Q: What does TM give for YSbO2F2 [P-4m2]?
A: The conduction-band effective mass is 0.44 m_0.

Q: What does LDA give for orthorhombic YNaSSe [Cmmm, orthorhombic]?
A: The formation energy from the elements is -1.76 eV/atom.

Q: What does MACE-MPA-0 (machine-learned potential) give for tetragonal Ba2IrZnN [P4/mmm, tetragonal] ([110] axis strained uniaxially by -2%)?
A: The atomic volume is 26.7 Å3/atom.

Task: estimate the PBEsol result for triclinic CsHHfF6 [P1, triclinic].
Answer: density 4.112 g/cm3, average nearest-neighbor distance 1.788 Å, unit-cell parameter c 6.455 Å and average distance from the Cs site to its 7 nearest neighbors 3.074 Å

Q: What does PBEsol give for rhombohedral Ba2OsBiO6 [R-3, rhombohedral] ([1-100] axis strained uniaxially by +1.5%) (remark: not the ground state)?
A: The net magnetic moment μ is 0.30 μB per atom.

Q: What does HSE06 give for monoclinic NbV2In3 [C2/m, monoclinic]?
A: The min. optical phonon freq. at Γ (imag. as negative) is 109.5 cm^-1.

Task: estimate the SOGGA11 result for monoclinic Cs2CaCd2Te4 [C2/m, monoclinic].
Answer: formation energy from the elements -0.99 eV/atom

Task: estimate the rev-vdW-DF2 result for rhombohedral ZnSb2Te [R3m, rhombohedral].
Answer: formation energy from the elements -0.12 eV/atom

Q: What does PBEsol give for Pd8SnGe [C2/m]?
A: The DOS near EF (about ±0.4 eV) is 0.503 states/eV per atom, the arithmetic mean of the Voigt and Reuss shear moduli is 42.55 GPa, the Young's modulus E in the Hill approximation is 117.5 GPa, the maximum phonon frequency at Γ (simulation cell) is 262.1 cm^-1, the formation energy referenced to the Cmmm phases of Pd4Sn and Pd4Ge is 22.24 meV atom⁻¹ and the ν_VRH is 0.381.

Task: estimate the r2SCAN result for beta-HfNCl.
Answer: formation energy from the elements -2.13 eV/atom

Task: estimate the PBEsol result for trigonal LaCoPoO6 [P312, trigonal] (+4.5% (0001) biaxial strain).
Answer: min. optical phonon freq. at Γ (imag. as negative) 95.92 cm^-1

Q: What does r²SCAN+rVV10 give for tetragonal LuCoPO [P4/nmm, tetragonal]?
A: The DOS near EF (about ±0.2 eV) is 0.217 states/eV per atom, the spin polarisation in the vicinity of the Fermi level is 35.37 % and the highest spin magnetic moment among all atomic sites is 0.539 μ_B.

Task: estimate the PBEsol result for rhombohedral Sc2In2Al3N7 [R3m, rhombohedral].
Answer: min. optical phonon freq. at Γ (imag. as negative) 73.18 cm^-1, relative permittivity εr (electronic contribution, averaged over directions) 8.113, lattice thermal conductivity at room temperature, averaged over x, y and z 9.229 W/m-K, phonon thermal conductivity κph in the plane normal to c at room temperature 10.42 W/m-K, average lattice thermal conductivity of the isotopically pure crystal at room temperature 9.235 W/m-K and long-wavelength refractive index n∞ averaged over polarisation directions 2.848

Task: estimate the PBEsol result for tetragonal Ca2Zn3S4Se [I-4m2, tetragonal].
Answer: theoretical energy band gap 1.99 eV

Q: What does PBEsol give for rhombohedral Ga2AlIn2N5 [R3m, rhombohedral]?
A: The min. optical phonon freq. at Γ (imag. as negative) is 59.03 cm^-1.

Task: estimate the HISS+SOC result for Al2S2ClBr [Cm].
Answer: theoretical smallest direct gap 4.991 eV

Q: What does LDA give for monoclinic Sc2TlO4F [C2/m, monoclinic] (remark: doubtful: it includes the strain energy of another functional's geometry)?
A: The formation energy from the elements is -2.92 eV/atom.

Task: estimate the HISS result for rhombohedral Al5As3Sb2 [R3m, rhombohedral].
Answer: conduction-band effective mass 0.32 m_0

Q: What does r2SCAN give for trigonal Ga3Al5As8 [P3m1, trigonal]?
A: The theoretical energy band gap is 1.35 eV.

Q: What does PBEsol+D3(BJ) give for tetragonal Al2BP2As [I-4m2, tetragonal] (uniaxially strained by +2% along [100], zero transverse strain)?
A: The theoretical smallest direct gap is 0.564 eV.

Q: What does HISS give for triclinic Ca4Cd [P-1, triclinic]?
A: The DOS near EF (about ±0.4 eV) is 0.676 states/eV per atom.

Task: estimate the SevenNet-0 (machine-learned potential) result for Ti2PtPdCu2Al2 [P-4m2] (remark: doubtful: it relaxed to a cell whose proportions differ from the given one's by over 8%).
Answer: atomic volume 14.4 Å3/atom

Q: What does PET-OMAD-S+D3(BJ) (machine-learned potential) give for monoclinic SnBrI3 [P2_1, monoclinic]?
A: The atomic volume is 38.1 Å3/atom.

Task: estimate the rSCAN result for rhombohedral Sc2GaAl3 [R-3m, rhombohedral].
Answer: DOS near EF (about ±0.2 eV) 0.525 states/eV per atom